DFT results

Formula, Symmetry, System, Method, Remark, Result
AuLi2Ge, No. 216, "point defect Ag_Au, sublattice concentration 1/8", DFT-r2SCAN, -, lattice parameter a 6.178 Å; average bond length at the dopant site (8 nearest neighbors) 2.683 Å; change in average atomic volume 0.345 %
ScHfSiGe, No. 31, -, DFT-PBEsol, -, lattice parameter a 3.719 Å; cell parameter along the b axis 7.175 Å; cell length c 5.272 Å; density ρ 7.654 g/cc; average nearest-neighbor distance 2.600 Å; Sc–neighbour distance averaged over the 7 closest atoms 2.790 Å
α-CTa2, No. 164, "(11-20) surface, film 4.6 angstroms in thickness", DFT-PBE, -, electronic density of states near the Fermi level (within about 0.2 eV) 0.766 states/eV per atom
RuPd2NiGe2, P4/nmm, -, DFT-PBE, -, average volume per atom 14.9 Å3/atom
cubic GaMo4S8, -, -, AM05, -, maximum spin magnetic moment on a single atom 0.009 μ_B
ScInAlN3, P3m1, "C substituting for N (next to 3 Al and 3 Sc), 1 in 12", DFT (LDA), -, substitution energy E_sub 4.44 eV
RuTiSi, -, "(001) thin film, roughly 7 angstroms thick, using the ordered phase's crystallographic axes, outermost silicon atoms replaced by aluminum", DFT (LDA), -, vacuum work function 3.93 eV
MoP (molybdenum phosphide), -, "(11-20) thin film, thickness ≈ 10 Å", DFT-PBE, -, vacuum work function 4.56 eV
skippenite (Bi2Se2Te), R-3m, "sheet, 1 layer", r²SCAN+rVV10, doubtful: it includes the strain energy of another functional's geometry, E_form -0.30 eV per atom
Rb2WO4 (rubidium tungstate), No. 2, "point defect Vac_O⁰ (site 1 of 3), pure-element reservoirs, 28-atom supercell", DFT-PBEsol, -, formation enthalpy 4.94 eV
LuYO3, No. 156, "(11-20) surface, film 5.4 angstroms in thickness", DFT-PBEsol, -, calculated Eg 2.31 eV
In4Sn3Pb, I-42m, "Al substituting for Pb, 1 in 4", r²SCAN+rVV10, -, electronic density of states near the Fermi level (within about 0.4 eV) 0.529 states/eV per atom
NiFeMn, No. 47, "(110) surface, film 6.0 angstroms in thickness", DFT-r2SCAN, doubtful: it includes the strain energy of another functional's geometry, E_surf 1.91 J/m2
Al3GaP3As, No. 8, "point defect Vac_Al⁰ (next to 2 As and 2 P), (001) biaxial strain ε = -1% (indexed on the ordered crystal's axes), 32 atoms per cell", PW91, -, calculated widest DOS gap near the Fermi level EF 0.967 eV; calculated E_gap (HOMO-LUMO) 0.000 eV
SnGeSe4, No. 164, "point defect Ga_Sn, sublattice concentration 1/4", rev-vdW-DF2, -, substitution energy E_sub 0.27 eV
ZnBe3O4, No. 38, -, DFT-PBE, -, lattice parameter a 2.799 Å; cell parameter along the b axis 6.793 Å; cell length c 7.273 Å